{"compound": "CaZnSi", "space_group": "P-6m2", "system": "(0001) surface", "method": "r2SCAN", "vacuum work function [eV]": 1.75}